Simulation summary

According to HSE06, Cr on Ga's site in InGaZnO4 (space group P2/m) (Ga and Zn ordered in rows, charge +1, spin 1, about Cs symmetry, nucleus: Cr with 5 O at 1.75 to 2.09 Å, part of the defect and with the most spin) (remark: transition-metal guests' couplings missed their lab check; the orbital term is left out, and may be large) has an isotropic ⁵³Cr hyperfine coupling a of 26.2 MHz and an axial ⁵³Cr hyperfine coupling b (A∥ = a + 2b) of -11.9 MHz.
According to RPBE at r²SCAN's lattice, the B_Si–V_O center in quartz (SiO2) (space group P3_221, no. 154) (charge 0, C1 symmetry, local vibrational mode: the 2nd highest of 4) (remark: its lab check passed, but had no case like this) has a harmonic wavenumber of 1298 cm-1.